DFT results

Task: estimate the a collision-limit estimate on ωB97M-V//PBE0-D3(BJ) result for the gas-phase reaction NbF4(NHtBu) → NbF4 + NHtBu (remark: not checked against measurements).
Answer: log10 of an upper bound on the high-pressure rate constant in s⁻¹ (200 °C) -15.0, log10 of an upper bound on the high-pressure rate constant in s⁻¹ (300 °C) -8.9 and log10 of an upper bound on the high-pressure rate constant in s⁻¹ (400 °C) -4.5

Q: What does a collision-limit estimate on r2SCAN-D4//PBE0-D3(BJ) give for the gas-phase reaction InHMe2 → InHMe + Me (remark: not checked against measurements)?
A: The log10 of an upper bound on the high-pressure rate constant in s⁻¹ (200 °C) is -8.7, the log10 of an upper bound on the high-pressure rate constant in s⁻¹ (300 °C) is -4.0 and the log10 of an upper bound on the high-pressure rate constant in s⁻¹ (400 °C) is -0.8.

Q: What does a collision-limit estimate on ωB97M-V//PBE0-D3(BJ) give for the gas-phase reaction [La(OH)3]2 → 2 La(OH)3 (remark: not checked against measurements)?
A: The log10 of an upper bound on the high-pressure rate constant in s⁻¹ (200 °C) is -5.4, the log10 of an upper bound on the high-pressure rate constant in s⁻¹ (300 °C) is -1.1 and the log10 of an upper bound on the high-pressure rate constant in s⁻¹ (400 °C) is 1.8.

Task: estimate the a collision-limit estimate on ωB97M(2)//PBE0-D3(BJ) result for the gas-phase reaction Mo(CO)5(PF3) → Mo(CO)5 + PF3 (remark: not checked against measurements).
Answer: log10 of an upper bound on the high-pressure rate constant in s⁻¹ (200 °C) -0.6, log10 of an upper bound on the high-pressure rate constant in s⁻¹ (300 °C) 2.7 and log10 of an upper bound on the high-pressure rate constant in s⁻¹ (400 °C) 4.9

Task: estimate the a collision-limit estimate on r2SCAN-D4//PBE0-D3(BJ) result for the gas-phase reaction Fe(C6H6)(C4H6) → Fe(C4H6) + C6H6 (C4H6: butadiene) (remark: not checked against measurements).
Answer: log10 of an upper bound on the high-pressure rate constant in s⁻¹ (200 °C) -4.9, log10 of an upper bound on the high-pressure rate constant in s⁻¹ (300 °C) -0.5 and log10 of an upper bound on the high-pressure rate constant in s⁻¹ (400 °C) 2.6

Q: What does a collision-limit estimate on PBE0-D3(BJ) give for the gas-phase reaction TiCl4(OMe2) → TiCl4 + Me2O (remark: not checked against measurements; at the collision or kT/h limit)?
A: The log10 of an upper bound on the high-pressure rate constant in s⁻¹ (200 °C) is 13.0.

Task: estimate the a collision-limit estimate on PBE0-D3(BJ) result for the gas-phase reaction CH3Br → CH2Br + H (remark: not checked against measurements).
Answer: log10 of an upper bound on the high-pressure rate constant in s⁻¹ (200 °C) -27.3, log10 of an upper bound on the high-pressure rate constant in s⁻¹ (300 °C) -19.5 and log10 of an upper bound on the high-pressure rate constant in s⁻¹ (400 °C) -13.9

Task: estimate the a collision-limit estimate on ωB97M-V//PBE0-D3(BJ) result for the gas-phase reaction B(CF3)3 → B(CF3)2 + CF3 (remark: not checked against measurements).
Answer: log10 of an upper bound on the high-pressure rate constant in s⁻¹ (200 °C) -27.5, log10 of an upper bound on the high-pressure rate constant in s⁻¹ (300 °C) -19.2 and log10 of an upper bound on the high-pressure rate constant in s⁻¹ (400 °C) -13.4

Task: estimate the a collision-limit estimate on CCSD(T)//PBE0-D3(BJ) result for the gas-phase reaction SiMe3F → SiMe2F + Me (remark: not checked against measurements).
Answer: log10 of an upper bound on the high-pressure rate constant in s⁻¹ (200 °C) -24.7, log10 of an upper bound on the high-pressure rate constant in s⁻¹ (300 °C) -17.1 and log10 of an upper bound on the high-pressure rate constant in s⁻¹ (400 °C) -11.8

Task: estimate the a collision-limit estimate on PBE0-D3(BJ) result for the gas-phase reaction InH2Me → InHMe + H (remark: not checked against measurements).
Answer: log10 of an upper bound on the high-pressure rate constant in s⁻¹ (200 °C) -14.9, log10 of an upper bound on the high-pressure rate constant in s⁻¹ (300 °C) -9.4 and log10 of an upper bound on the high-pressure rate constant in s⁻¹ (400 °C) -5.5

Task: estimate the a collision-limit estimate on r2SCAN-D4//PBE0-D3(BJ) result for the gas-phase reaction GaBr3(PH3) → GaBr3 + PH3 (remark: not checked against measurements).
Answer: log10 of an upper bound on the high-pressure rate constant in s⁻¹ (200 °C) 10.1, log10 of an upper bound on the high-pressure rate constant in s⁻¹ (300 °C) 11.4 and log10 of an upper bound on the high-pressure rate constant in s⁻¹ (400 °C) 12.2

Q: What does a collision-limit estimate on PBE0-D3(BJ) give for the gas-phase reaction WPhCl5 → WCl5 + Ph (remark: not checked against measurements; spin-orbit coupling is treated only roughly)?
A: The log10 of an upper bound on the high-pressure rate constant in s⁻¹ (200 °C) is 4.3, the log10 of an upper bound on the high-pressure rate constant in s⁻¹ (300 °C) is 6.9 and the log10 of an upper bound on the high-pressure rate constant in s⁻¹ (400 °C) is 8.7.